First-principles data

DFT (PBEsol) predicts that Li (R-3m) (+2% biaxial strain in the (111) plane) has a lattice constant a of 3.117 angstrom and a c of 7.457 angstrom.

DFT (r2SCAN) predicts that the point defect V_W (q = 0) in ordered W0.5Mo0.5S2 (P-6m2) (referenced to the elemental phases, 24 atoms per supercell, biaxial ε_∥ = +2% in (0001)) (remark: doubtful: it includes the strain energy of another functional's geometry) has a defect formation energy of 6.4 eV.